Computed values

Calculations on ZrRuAs (Pnma, No. 62) with DFT (r2SCAN) yield a magnitude of the Ru quadrupole coupling constant of 43.5 MHz, a highest Ru NQR frequency of 13.0 MHz, a principal component of the electric field gradient at the arsenic site of 1.36 ×10²¹ V/m², an asymmetry parameter η of the As EFG tensor of 0.18, a magnitude of the As quadrupole coupling constant of 10.3 MHz and a highest As NQR frequency of 5.15 MHz.